Calculated properties

Compound	Case	Functional	Remark	Result
Ru(0001), with a quarter layer of O in hcp hollows (2×2)	Cl atom (in Cl3Hf; bonded to Hf, and to Ru of the surface; one of 2 alike) of the adsorbed product of the step HfCl4 → HfCl3* + Cl*, coverage 0.99 per nm²	RPBE ΔSCF on r²SCAN+rVV10 geometries	not checked against measurements; the product may have lower forms	core-level Cl 2p3/2 binding-energy shift (relative to Cl bonded to Hf in gaseous HfCl4, after adding the adsorbate-free surface's work function) -2.46 eV
amorphous InGaZnO4 surface with OH at an areal density of 6.9 nm⁻²	Cl atom (in ClHSi; bonded to Si; accepting an H bond from O) of the adsorbed product of the step O-H* + O-SiHCl2* → (O)2SiHCl* + HCl (earlier: SiHCl3 binds at O-H and loses Cl as HCl), coverage 0.86 per nm²	r²SCAN ΔSCF on r²SCAN+rVV10 geometries	not checked against measurements; one small patch, and a learned potential made the glass; the surface is metastable, as it has a lower form; the product may have lower forms	core-level Cl 2p3/2 binding-energy shift (relative to Cl bonded to Si in gaseous SiHCl3) -2.08 eV; initial-state part of the Cl 2p3/2 shift (relative to Cl bonded to Si in gaseous SiHCl3) -0.86 eV; final-state (screening) part of the Cl 2p3/2 shift (relative to Cl bonded to Si in gaseous SiHCl3) -1.22 eV
clean NiAl(110)	Cl atom (bonded to Al and 2 Ni of the surface) of reacted Si2Cl6 (split into Cl5Si2 (on Ni) and Cl (on Al and Ni)), coverage 1.08 per nm²	PBEsol ΔSCF on r²SCAN+rVV10 geometries	not checked against measurements; other products may be lower	core-level Cl 2p3/2 binding-energy shift (relative to Cl bonded to Si in gaseous Si2Cl6, after adding the adsorbate-free surface's work function) -2.61 eV
pristine molybdenum (110) substrate	Cl atom (in BCl; bonded to B) of reacted BCl3 (split into BCl (on Mo) and 2 × Cl (on Mo)), coverage 0.89 per nm²	r²SCAN ΔSCF on r²SCAN+rVV10 geometries	not checked against measurements; other products may be lower	core-level Cl 2p3/2 binding-energy shift (relative to Cl bonded to B in gaseous BCl3, after adding the adsorbate-free surface's work function) -3.61 eV; initial-state part of the Cl 2p3/2 shift (relative to Cl bonded to B in gaseous BCl3, after adding the adsorbate-free surface's work function) -0.77 eV; final-state (screening) part of the Cl 2p3/2 shift (relative to Cl bonded to B in gaseous BCl3, after adding the adsorbate-free surface's work function) -2.84 eV
clean AlN(10-10)	Cl atom (bonded to Al of the surface) of the adsorbed product of the step MoO2Cl2 → MoO2Cl* + Cl*, coverage 1.08 per nm²	PBEsol ΔSCF on r²SCAN+rVV10 geometries	not checked against measurements; the product may have lower forms	core-level Cl 2p3/2 binding-energy shift (relative to Cl bonded to Mo in gaseous MoO2Cl2) -2.93 eV
OH-terminated α-cristobalite SiO2(101) bearing 4.9 single Si–OH groups per square nanometer	Cl atom (bonded to Ge; accepting an H bond from O; one of 2 alike) of intact adsorbed GeCl2, coverage 0.61 per nm²	r²SCAN ΔSCF on r²SCAN+rVV10 geometries	not checked against measurements	core-level Cl 2p3/2 binding-energy shift (relative to Cl bonded to Ge in gaseous GeCl2) -1.06 eV; initial-state part of the Cl 2p3/2 shift (relative to Cl bonded to Ge in gaseous GeCl2) -0.33 eV; final-state (screening) part of the Cl 2p3/2 shift (relative to Cl bonded to Ge in gaseous GeCl2) -0.73 eV
surface-hydroxylated m-HfO2(-111) (2.3 OH_t and 2.3 OH_br per nm²)	Cl atom (bonded to Mo) of intact adsorbed MoO2Cl2, coverage 0.76 per nm²	PBEsol ΔSCF on r²SCAN+rVV10 geometries	not checked against measurements	core-level Cl 2p3/2 binding-energy shift (relative to Cl bonded to Mo in gaseous MoO2Cl2) -2.50 eV
pristine rhodium (111) substrate	Cl atom (bonded to Si) of intact adsorbed SiCl4, coverage 1.01 per nm²	PBEsol ΔSCF on r²SCAN+rVV10 geometries	not checked against measurements; at best metastable, as a reacted form is lower; a charge-transfer final state, so the main line may lie higher	core-level Cl 2p3/2 binding-energy shift (relative to Cl bonded to Si in gaseous SiCl4, after adding the adsorbate-free surface's work function) -0.94 eV
2×1-reconstructed Si(100) slab with both atoms of every dimer singly F-terminated	Cl atom (in Cl3Zr; bonded to Zr; one of 3 alike) of reacted ZrCl4 (split into Cl3FZr (with F from the slab, on F) and Cl (on Si)), coverage 0.85 per nm²	r²SCAN ΔSCF on r²SCAN+rVV10 geometries	not checked against measurements; other products may be lower	core-level Cl 2p3/2 binding-energy shift (relative to Cl bonded to Zr in gaseous ZrCl4) -1.34 eV; initial-state part of the Cl 2p3/2 shift (relative to Cl bonded to Zr in gaseous ZrCl4) -0.29 eV; final-state (screening) part of the Cl 2p3/2 shift (relative to Cl bonded to Zr in gaseous ZrCl4) -1.05 eV
bare Si0.5Ge0.5(100) in the p(2×2) buckled-dimer reconstruction	Cl atom (in ClMoO2; bonded to Mo) of reacted MoO2Cl2 (split into ClMoO2 (on Ge and Si) and Cl (on Si)), coverage 0.82 per nm²	PBEsol ΔSCF on r²SCAN+rVV10 geometries	not checked against measurements; one random arrangement of the alloy; other products may be lower; less sure, as electrons probably drifted into a level that the hole pulls down	core-level Cl 2p3/2 binding-energy shift (relative to Cl bonded to Mo in gaseous MoO2Cl2) -2.62 eV
clean GaN(10-10)	Cl atom (in C2H6ClSi; bonded to Si, and to Ga of the surface) of reacted SiMe3Cl (split into C2H6ClSi (on Ga and N) and CH3 (on Ga)), coverage 1.01 per nm²	HSE06 ΔSCF on r²SCAN+rVV10 geometries	not checked against measurements; other products may be lower	core-level Cl 2p3/2 binding-energy shift (relative to Cl bonded to Si in gaseous SiMe3Cl) -0.08 eV
clean NiSi(010) slab (Miller indices referred to the Pnma cell with b shortest)	Cl atom (bonded to Sn) of intact adsorbed SnCl4, coverage 0.89 per nm²	RPBE ΔSCF on r²SCAN+rVV10 geometries	not checked against measurements; the thin slab distorts; the surface is metastable, as it has a lower form; partly dissociated, with a bond stretched by over 18%; at best metastable, as a reacted form is lower; a charge-transfer final state, so the main line may lie higher	core-level Cl 2p3/2 binding-energy shift (relative to Cl bonded to Sn in gaseous SnCl4, after adding the adsorbate-free surface's work function) -3.24 eV
pristine CoSi2(111) terminated by a complete Si–Co–Si triple layer	Cl atom (bonded to Si and Co of the surface) of reacted SiH3Cl (split into SiH3 (on Co and Si) and Cl (on Co and Si)), coverage 0.91 per nm²	PBEsol ΔSCF on r²SCAN+rVV10 geometries	not checked against measurements; other products may be lower	core-level Cl 2p3/2 binding-energy shift (relative to Cl bonded to Si in gaseous SiH3Cl, after adding the adsorbate-free surface's work function) -2.19 eV
ZrO2(-111) (monoclinic, clean surface)	Cl atom (bonded to Zr of the surface) of reacted HCl (split into Cl (on Zr) and H (on O)), coverage 0.75 per nm²	r²SCAN ΔSCF on r²SCAN+rVV10 geometries	not checked against measurements; other products may be lower	core-level Cl 2p3/2 binding-energy shift (relative to Cl bonded to H in gaseous HCl) -4.15 eV; initial-state part of the Cl 2p3/2 shift (relative to Cl bonded to H in gaseous HCl) -1.35 eV; final-state (screening) part of the Cl 2p3/2 shift (relative to Cl bonded to H in gaseous HCl) -2.80 eV
clean RuAl(110)	Cl atom (in Cl4Mo; bonded to Mo, and to Al and Ru of the surface) of reacted MoCl5 (split into Cl4Mo (on Al and Ru) and Cl (on Al and Ru)), coverage 1.00 per nm²	PBEsol ΔSCF on r²SCAN+rVV10 geometries	not checked against measurements; other products may be lower	core-level Cl 2p3/2 binding-energy shift (relative to Cl bonded to H in gaseous HCl, after adding the adsorbate-free surface's work function) -3.75 eV
bare Ir(111)	Cl atom (in Cl5W; bonded to W, and to Ir of the surface; one of 4 alike) of reacted WCl6 (split into Cl5W (on Ir) and Cl (on Ir)), coverage 0.98 per nm²	r²SCAN ΔSCF on r²SCAN+rVV10 geometries	not checked against measurements; other products may be lower	core-level Cl 2p3/2 binding-energy shift (relative to Cl bonded to W in gaseous WCl6, after adding the adsorbate-free surface's work function) -1.91 eV; initial-state part of the Cl 2p3/2 shift (relative to Cl bonded to W in gaseous WCl6, after adding the adsorbate-free surface's work function) 0.42 eV; final-state (screening) part of the Cl 2p3/2 shift (relative to Cl bonded to W in gaseous WCl6, after adding the adsorbate-free surface's work function) -2.33 eV
bare cubic TaN(100), distorted	Cl atom (in ClH2Si; bonded to Si, and to Ta of the surface) of reacted SiH2Cl2 (split into ClH2Si (on Ta) and Cl (on Ta)), coverage 0.65 per nm²	RPBE ΔSCF on r²SCAN+rVV10 geometries	not checked against measurements; the thin slab distorts; the surface is metastable, as it has a lower form; the slab is probably too thin, so it may be 0.4 eV off; other products may be lower	core-level Cl 2p3/2 binding-energy shift (relative to Cl bonded to Si in gaseous SiH2Cl2, after adding the adsorbate-free surface's work function) -3.16 eV
pristine tantalum (110) substrate	Cl atom (bonded to 3 Ta of the surface; Cl-surface Ta 2.52 to 2.72 Å) of reacted AlCl3 (split into Al (on Ta) and 3 × Cl (on Ta)), coverage 0.81 per nm²	PBEsol ΔSCF on r²SCAN+rVV10 geometries	not checked against measurements; other products may be lower	core-level Cl 2p3/2 binding-energy shift (relative to Cl bonded to Al in gaseous AlCl3, after adding the adsorbate-free surface's work function) -1.63 eV
amorphous Al2O3 surface with OH at an areal density of 7.2 nm⁻²	Cl atom (bonded to Nb; one of 5 alike) of intact adsorbed NbCl5, coverage 0.90 per nm²	r²SCAN ΔSCF on r²SCAN+rVV10 geometries	not checked against measurements; one small patch, and a learned potential made the glass; the surface is metastable, as it has a lower form	core-level Cl 2p3/2 binding-energy shift (relative to Cl bonded to Nb in gaseous NbCl5, 2.32 Å from its heavy neighbour) -1.38 eV; initial-state part of the Cl 2p3/2 shift (relative to Cl bonded to Nb in gaseous NbCl5, 2.32 Å from its heavy neighbour) -0.64 eV; final-state (screening) part of the Cl 2p3/2 shift (relative to Cl bonded to Nb in gaseous NbCl5, 2.32 Å from its heavy neighbour) -0.74 eV
pristine platinum (111) substrate	Cl atom (in ClMoO2; bonded to Mo) of the adsorbed product of the step MoO2Cl2 → MoO2Cl* + Cl*, coverage 0.94 per nm²	PBEsol ΔSCF on r²SCAN+rVV10 geometries	not checked against measurements; the program warned about the relaxation's electronic state; the product may have lower forms	core-level Cl 2p3/2 binding-energy shift (relative to Cl bonded to Mo in gaseous MoO2Cl2, after adding the adsorbate-free surface's work function) -2.48 eV
clean anatase TiO2(101)	Cl atom (bonded to Ti of the surface) of the adsorbed product of the step HfCl4 → HfCl3* + Cl*, coverage 0.86 per nm²	r²SCAN ΔSCF on r²SCAN+rVV10 geometries	not checked against measurements; the product may have lower forms	core-level Cl 2p3/2 binding-energy shift (relative to Cl bonded to Hf in gaseous HfCl4) -2.97 eV; initial-state part of the Cl 2p3/2 shift (relative to Cl bonded to Hf in gaseous HfCl4) -1.24 eV; final-state (screening) part of the Cl 2p3/2 shift (relative to Cl bonded to Hf in gaseous HfCl4) -1.73 eV
bare Cu(111)	Cl atom (bonded to Si, and to Cu of the surface) of intact adsorbed SiMe3Cl, coverage 1.14 per nm²	r²SCAN ΔSCF on r²SCAN+rVV10 geometries	not checked against measurements; the hole is probably overscreened in this small cell	core-level Cl 2p3/2 binding-energy shift (relative to Cl bonded to Si in gaseous SiMe3Cl, after adding the adsorbate-free surface's work function) -0.78 eV; final-state (screening) part of the Cl 2p3/2 shift (relative to Cl bonded to Si in gaseous SiMe3Cl, after adding the adsorbate-free surface's work function) -2.25 eV
TiN(111), with a full layer of O in the places of the next N, and H on one O in three	Cl atom (bonded to Ti of the surface) of adsorbed atomic Cl, coverage 1.08 per nm²	PBEsol ΔSCF on r²SCAN+rVV10 geometries	not checked against measurements; an idealized termination; a bond of the surface opens; the hole is probably overscreened in this small cell	core-level Cl 2p3/2 binding-energy shift (relative to Cl bonded to H in gaseous HCl, after adding the adsorbate-free surface's work function) -4.55 eV
bare W(110)	Cl atom (bonded to 3 W of the surface; one of 4 alike) of the adsorbed product of the step MoCl3* → MoCl2* + Cl* (earlier: MoCl5 dissociates at its bond to Cl, then the fragment gives Cl to the face), coverage 0.88 per nm²	PBEsol ΔSCF on r²SCAN+rVV10 geometries	not checked against measurements; one Cl had left the Mo atom beforehand, which the equation doesn't show; the product may have lower forms	core-level Cl 2p3/2 binding-energy shift (relative to Cl bonded to H in gaseous HCl, after adding the adsorbate-free surface's work function) -2.95 eV
β-Si3N4(0001) (6.0 NH2/nm², 6.0 NH/nm²)	Cl atom (bonded to Al; one of 3 alike) of intact adsorbed AlCl3, coverage 0.67 per nm²	PBEsol ΔSCF on r²SCAN+rVV10 geometries	not checked against measurements	core-level Cl 2p3/2 binding-energy shift (relative to Cl bonded to Al in gaseous AlCl3) -3.24 eV